Simulation summary

With at 0 K, r²SCAN, we obtain for Ga$_2$Te$_3$ [Cc] a largest component of the clamped Pockels tensor of 14.72 pm/V, a clamped (n³r/ε)_max with ε along the field of 32.343 pm/V and a highest clamped EO figure of merit n³r of 475.1 pm/V.
Calculations on CdZnSe$_2$ [P-4m2] with at 0 K, r²SCAN yield a largest component of the clamped Pockels tensor of 3.85 pm/V, a clamped (n³r/ε)_max with ε along the field of 6.43 pm/V and a highest clamped EO figure of merit n³r of 64.1 pm/V.
With at 0 K, r²SCAN+rVV10, we obtain for AgTaWO$_6$ [Ima2] a largest component of the clamped Pockels tensor of 30.59 pm/V, a highest clamped EO figure of merit n³r of 309.9 pm/V and a clamped (n³r/ε)_max with ε along the field of 5.00 pm/V.
Calculations on Mg$_4$CdSe$_5$ [P3m1] with at 0 K, r²SCAN+rVV10 yield a largest component of the clamped Pockels tensor of 1.08 pm/V, a maximum clamped electro-optic figure of merit n³r of 10.6 pm/V and a largest clamped electro-optic figure of merit n³r/ε with ε along the field of 1.49 pm/V.
With at 0 K, r²SCAN+rVV10, we obtain for Nb$_2$O$_2$(Se$_2$O$_5$)(SeO$_3$)$_2$ [Pc] a largest component of the clamped Pockels tensor of 2.29 pm/V, a highest clamped EO figure of merit n³r of 19.8 pm/V and a clamped (n³r/ε)_max with ε along the field of 1.34 pm/V.
Calculations on wurtzite MgTe with at 0 K, r²SCAN+rVV10 yield a largest component of the clamped Pockels tensor of 0.65 pm/V, a maximum clamped electro-optic figure of merit n³r of 7.3 pm/V and a largest clamped electro-optic figure of merit n³r/ε with ε along the field of 0.97 pm/V.
With at 0 K, the Pockels tensor, we obtain for claudetite II (As2O3) [P21/c] a largest component of the clamped Pockels tensor of 0.00 pm/V, a clamped (n³r/ε)_max with ε along the field of 0.00 pm/V and a highest clamped EO figure of merit n³r of 0.00 pm/V.
Calculations on α-CuAlCl$_4$ with at 0 K, r²SCAN+rVV10 yield a largest component of the clamped Pockels tensor of 1.32 pm/V, a highest clamped EO figure of merit n³r of 6.9 pm/V and a clamped (n³r/ε)_max with ε along the field of 1.524 pm/V.
Calculations on Zn$_2$SnGeP$_4$ [I-4] with at 0 K, r²SCAN+rVV10 yield a largest component of the clamped Pockels tensor of 2.80 pm/V, a highest clamped EO figure of merit n³r of 95.8 pm/V and a clamped (n³r/ε)_max with ε along the field of 7.69 pm/V.
With at 0 K, r²SCAN, we obtain for CdZn$_3$S$_4$ [P-43m] a largest component of the clamped Pockels tensor of 2.52 pm/V, a largest clamped electro-optic figure of merit n³r/ε with ε along the field of 3.66 pm/V and a maximum clamped electro-optic figure of merit n³r of 32.2 pm/V.
Calculations on Cs$_2$Te$_3$ [Cmc2$_1$] with at 0 K, r²SCAN yield a largest component of the clamped Pockels tensor of 55.99 pm/V, a largest clamped electro-optic figure of merit n³r/ε with ε along the field of 111.21 pm/V and a maximum clamped electro-optic figure of merit n³r of 1178.7 pm/V.
Calculations on Sn$_3$W(PO$_4$)$_6$ [R3] with at 0 K, r²SCAN+rVV10 yield a largest component of the clamped Pockels tensor of 1.82 pm/V, a highest clamped EO figure of merit n³r of 9.4 pm/V and a clamped (n³r/ε)_max with ε along the field of 1.23 pm/V.
With at 0 K, the Pockels tensor, we obtain for SnV$_4$O$_{12}$ [C2/c] a largest component of the clamped Pockels tensor of 0.00 pm/V, a maximum clamped electro-optic figure of merit n³r of 0.0 pm/V and a largest clamped electro-optic figure of merit n³r/ε with ε along the field of 0.00 pm/V.
With at 0 K, r²SCAN+rVV10, we obtain for MgZn$_2$Te$_3$ [Cc] a largest component of the clamped Pockels tensor of 3.60 pm/V, a highest clamped EO figure of merit n³r of 63.2 pm/V and a clamped (n³r/ε)_max with ε along the field of 6.83 pm/V.
With at 0 K, r²SCAN, we obtain for SrNdGaO$_4$ [I4mm] a largest component of the clamped Pockels tensor of 3.58 pm/V, a largest clamped electro-optic figure of merit n³r/ε with ε along the field of 1.76 pm/V and a maximum clamped electro-optic figure of merit n³r of 31.6 pm/V.
Calculations on InAl$_2$N$_3$ [Cmc2$_1$] with at 0 K, r²SCAN yield a largest component of the clamped Pockels tensor of 2.13 pm/V, a largest clamped electro-optic figure of merit n³r/ε with ε along the field of 2.28 pm/V and a maximum clamped electro-optic figure of merit n³r of 25.2 pm/V.
With at 0 K, r²SCAN+rVV10, we obtain for AgMg2GaTe4 [I-42m] a largest component of the clamped Pockels tensor of 4.10 pm/V, a highest clamped EO figure of merit n³r of 72.1 pm/V and a clamped (n³r/ε)_max with ε along the field of 8.10 pm/V.
Calculations on wurtzite-derived Zn$_3$MoN$_4$ with at 0 K, r²SCAN+rVV10 yield a largest component of the clamped Pockels tensor of 1.92 pm/V, a highest clamped EO figure of merit n³r of 37.3 pm/V and a clamped (n³r/ε)_max with ε along the field of 2.76 pm/V.
With at 0 K, r²SCAN+rVV10, we obtain for K$_6$CdTe$_4$ [P6$_3$mc] a largest component of the clamped Pockels tensor of 4.55 pm/V, a highest clamped EO figure of merit n³r of 37.1 pm/V and a clamped (n³r/ε)_max with ε along the field of 4.78 pm/V.
Calculations on AgScSeS [P3m1] with at 0 K, r²SCAN yield a largest component of the clamped Pockels tensor of 2.94 pm/V, a clamped (n³r/ε)_max with ε along the field of 3.64 pm/V and a highest clamped EO figure of merit n³r of 65.7 pm/V.
With at 0 K, r²SCAN+rVV10, we obtain for AlAs a largest component of the clamped Pockels tensor of 1.08 pm/V, a maximum clamped electro-optic figure of merit n³r of 25.4 pm/V and a largest clamped electro-optic figure of merit n³r/ε with ε along the field of 2.50 pm/V.
Calculations on wurtzite SiC with at 0 K, r²SCAN yield a largest component of the clamped Pockels tensor of 0.53 pm/V, a largest clamped electro-optic figure of merit n³r/ε with ε along the field of 0.89 pm/V and a maximum clamped electro-optic figure of merit n³r of 9.5 pm/V.
With at 0 K, r²SCAN, we obtain for CuPt-ordered GaAlAs$_2$ a largest component of the clamped Pockels tensor of 2.11 pm/V, a largest clamped electro-optic figure of merit n³r/ε with ε along the field of 5.51 pm/V and a maximum clamped electro-optic figure of merit n³r of 65.1 pm/V.
With at 0 K, r²SCAN, we obtain for defect chalcopyrite CdGa$_2$S$_4$ a largest component of the clamped Pockels tensor of 3.51 pm/V, a largest clamped electro-optic figure of merit n³r/ε with ε along the field of 5.00 pm/V and a maximum clamped electro-optic figure of merit n³r of 43.6 pm/V.
With at 0 K, r²SCAN, we obtain for Sc$_3$O$_3$(BO$_3$) [Cm] a largest component of the clamped Pockels tensor of 4.41 pm/V, a maximum clamped electro-optic figure of merit n³r of 31.5 pm/V and a largest clamped electro-optic figure of merit n³r/ε with ε along the field of 2.56 pm/V.
Calculations on defect chalcopyrite HgGa$_2$S$_4$ with at 0 K, r²SCAN yield a largest component of the clamped Pockels tensor of 5.85 pm/V, a largest clamped electro-optic figure of merit n³r/ε with ε along the field of 7.78 pm/V and a maximum clamped electro-optic figure of merit n³r of 87.2 pm/V.
Calculations on Li2SrSiO4 [I-42m] with at 0 K, r²SCAN yield a largest component of the clamped Pockels tensor of 0.21 pm/V, a maximum clamped electro-optic figure of merit n³r of 1.0 pm/V and a largest clamped electro-optic figure of merit n³r/ε with ε along the field of 0.11 pm/V.
Calculations on Al$_2$SiTe [I-42d] with at 0 K, r²SCAN yield a largest component of the clamped Pockels tensor of 2.74 pm/V, a largest clamped electro-optic figure of merit n³r/ε with ε along the field of 6.95 pm/V and a maximum clamped electro-optic figure of merit n³r of 82.9 pm/V.
Calculations on ZnGaAlS$_4$ [I-4] with at 0 K, r²SCAN yield a largest component of the clamped Pockels tensor of 2.34 pm/V, a largest clamped electro-optic figure of merit n³r/ε with ε along the field of 3.39 pm/V and a maximum clamped electro-optic figure of merit n³r of 26.9 pm/V.
Calculations on Rb$_7$O$_2$Br$_3$ [I4/mmm] with at 0 K, the Pockels tensor yield a largest component of the clamped Pockels tensor of 0.00 pm/V, a clamped (n³r/ε)_max with ε along the field of 0.00 pm/V and a highest clamped EO figure of merit n³r of 0.00 pm/V.
With at 0 K, r²SCAN+rVV10, we obtain for RhAsS [P2$_1$3] a largest component of the clamped Pockels tensor of 0.29 pm/V, a highest clamped EO figure of merit n³r of 19.5 pm/V and a clamped (n³r/ε)_max with ε along the field of 0.98 pm/V.
With at 0 K, r²SCAN+rVV10, we obtain for Pb3Tb14Se24 [C2] a largest component of the clamped Pockels tensor of 0.73 pm/V, a maximum clamped electro-optic figure of merit n³r of 21.1 pm/V and a largest clamped electro-optic figure of merit n³r/ε with ε along the field of 0.76 pm/V.